Compound  System  Method  Remark  ¹⁷O quadrupole coupling C_Q (eQV_zz/h) [MHz]  Asymmetry parameter η of the electric field gradient tensor
amorphous In-Ga-Zn oxide (In:Ga:Zn = 1:4:1)  O atom (bonded to 1 Ga and 2 Zn; 2.40 Å from the defect) at an O vacancy (charge 0; the missing O was bonded to 1 In, 1 Ga and 1 Zn; nearest metals In at 2.3 Å, Zn at 2.3 Å, Ga at 2.6 Å, Ga at 2.6 Å and Zn at 3.2 Å)  DFT-r2SCAN  such values missed their lab check; a learned potential made the glass; it may ionize in a larger cell; includes a lasting rearrangement of the glass  4.69  0.30